Simulation summary

Task: estimate the r2SCAN+U+rVV10 result for TlFeScCl₆ (C2, no. 5).
Answer: net magnetization 0.00 μB/atom

Task: estimate the r2SCAN meta-GGA result for Ti₃Zn₄Al₂ (C2/m, no. 12).
Answer: C_abs/V of a small sphere in water (400–700 nm) 16 μm²/μm³ and C_abs/V of a small sphere in water (700–1350 nm) 5.9 μm²/μm³

Task: estimate the r2SCAN meta-GGA result for HfCu₂Zn₃ (P6/mmm, no. 191).
Answer: EFG tensor eigenvalue V_zz for Hf 13.6 ×10²¹ V/m², asymmetry parameter of the electric field gradient at Hf 0.00, absolute value of the nuclear quadrupole coupling constant of hafnium 1110 MHz, position of the highest-frequency peak in the hafnium NQR spectrum 238 MHz, EFG tensor eigenvalue V_zz for Cu -2.89 ×10²¹ V/m² and asymmetry parameter of the electric field gradient at Cu 0.00

Task: estimate the r2SCAN meta-GGA result for CaCu(AsO4)(OH) (P212121).
Answer: stiffness coefficient c44 40.5 GPa, stiffness coefficient c55 41.4 GPa and stiffness coefficient c66 47.6 GPa

Q: What does r2SCAN meta-GGA give for TaRu₃ (P-6m2, no. 187)?
A: The partial DOS of Ta 5d states at E_F per eV and Ta atom is 0.84 and the partial DOS of Ru 4d states at E_F per eV and Ru atom is 0.89.

Q: What does r2SCAN meta-GGA give for Sr3Al4O9 (P-1)?
A: The band gap pressure coefficient is 39.3 meV/GPa, the calculated dE_g/d ln V is -3.53 eV, the calculated V(∂E_g^dir/∂V) is -3.69 eV and the bulk modulus is 89.8 GPa.

Q: What does r2SCAN+rVV10 give for Rb₂U₂TiS₆ (C2/m, no. 12)?
A: The net magnetization is 0.55 μB/atom.

Task: estimate the r2SCAN meta-GGA result for Mo₂Ga₂Al₇ (C2/m, no. 12).
Answer: average QTAIM charge of Mo -2.10 e, average QTAIM charge of Ga -1.34 e and average QTAIM charge of Al 0.98 e